Simulation summary

At the PBE0-D3(BJ)//ωB97X-D3(BJ) level, the gas-phase dissociative ionization e⁻ + SeOF2 → SeF2 + O⁺ + 2 e⁻ (remark: not checked against measurements) shows a thermochemical threshold energy at 0 K of 18.30 eV.
At the rev-vdW-DF2//r2SCAN+rVV10 level, an inhibitor layer of benzenethiol (bound by PhSH → C6H5S* + ½ H2) on clean (100)-oriented TiN surface (1.78 nm² periodic slab model) (remark: r2SCAN+rVV10 missed its lab check on layers' densities and losses) shows a saturation coverage (until sites run out or further molecules gain over 1.1 eV less than the first) of 3.4 molecules per nm².
According to ωB97M-V//ωB97X-D3(BJ), the gas-phase dissociative electron attachment e⁻ + TiCpF → TiCp⁻ + F (remark: not checked against measurements; a ground state's spin is unsure) has a thermochemical threshold energy at 0 K of 6.21 eV.
According to a collision-limit estimate on ωB97M-V//PBE0-D3(BJ) with Lindemann falloff, the gas-phase reaction SiH3CH3 → SiH2CH3 + H (remark: not checked against measurements) has a log10 of an upper bound on the rate constant in s⁻¹ (300 °C, in 100 Pa of N2) of -18.4.